Calculated properties

At the HSE12s level, a (110) slab of Ta4Rh5In in P4/mmm, No. 123 (8.1 Å film) shows a workfunction of 4.48 eV. At the r2SCAN level, a (010) slab of Mg2CuNiGe2 (about 12 Å thick ({001} on the underlying tetragonal axes), with Cd for the outermost Mg) shows a workfunction of 4.25 eV. According to r2SCAN, the (010) surface of Ti4CoAl3 in Cm (4.5 Å film) has a workfunction of 3.51 eV. According to HSE06, a (111) slab of Rh3Sn in Pm-3m, No. 221 (4.5 Å film) has a workfunction of 4.61 eV. At the HSE06 level, a (001) slab of Sc3GeS2 (about 11 Å thick ({110} on the underlying cubic axes), with Ga for the outermost Sc) shows a workfunction of 4.87 eV. At the HSE06 level, the (10-11) surface of RuRh4 in R-3m (9.2 Å film) shows a workfunction of 4.80 eV. According to PBEsol, a sheet of SnSbTe3 in P21/m (2 layers) has a workfunction of 4.89 eV. According to rev-vdW-DF2, a (100) slab of YCoRuGe2 in I-4m2, No. 119 (4.0 Å film) has a workfunction of 4.56 eV. At the LDA level, a (110) slab of BaYIn2 in P4/mmm, No. 123 (13.8 Å film) shows a workfunction of 3.29 eV. According to HSE06, a (110) slab of TaRuFeAl in F-43m, No. 216 (4.2 Å film) (remark: doubtful) has a workfunction of 4.57 eV. According to PBEsol, a (311) slab of RhCo3 in Pm-3m, No. 221 (5.4 Å film) has a workfunction of 4.61 eV. At the r2SCAN level, a (11-20) slab of Mg2Pd3Sb in P-3m1, No. 164 (9.1 Å film) shows a workfunction of 4.13 eV. At the optPBE-vdW level, a (010) slab of FrCuAs in C2/m, No. 12 (8.3 Å film) shows a workfunction of 3.91 eV. At the r2SCAN level, a (10-11) film of IrPd2Sn4 (about 11 Å thick (on the ordered crystal's own axes), with Ga for the outermost Sn) shows a workfunction of 4.40 eV. At the HSE06 level, a (11-20) slab of CrMo2CN2 in P-6m2, No. 187 (5.6 Å film) shows a workfunction of 4.62 eV. At the PBEsol level, a (110) slab of TiTaWAl in P4mm, No. 99 (9.2 Å film) shows a workfunction of 4.89 eV. At the LDA level, the (11-20) surface of ZrCuGa in P-6m2 (10.4 Å film) shows a workfunction of 4.26 eV. According to optPBE-vdW, a (10-10) slab of Au5Ag (about 9 Å thick ({11-20} on the underlying hexagonal axes), with Mg for the outermost Au) has a workfunction of 3.36 eV. According to r2SCAN, a (101) slab of MoSi2-type Ti2Pd (8.8 Å film) has a workfunction of 3.25 eV. According to r2SCAN, a (101) slab of WGe2 (about 12 Å thick, with Al for the outermost Ge) has a workfunction of 4.48 eV. According to BEEF-vdW, the (010) surface of Mo6Ag in Fmmm (4.4 Å film) has a workfunction of 4.54 eV. According to r2SCAN, the (0001) surface of Au3Cu3Ga in P63/m (6.7 Å film) has a workfunction of 5.02 eV. At the r2SCAN level, a (101) slab of V4MoMn5 in P4/mmm, No. 123 (11.2 Å film) shows a workfunction of 3.90 eV. According to HSE06, a (110) slab of Rh3Pd in P4/mmm, No. 123 (7.6 Å film) has a workfunction of 5.20 eV.